With Boltzmann equation in r2SCAN+rVV10, we obtain for RbBe2CN3 (space group Cmcm) (temperature: 300) an orientation-averaged phonon thermal conductivity at room temperature from r²SCAN Boltzmann transport calculations of 18.07 W/m-K.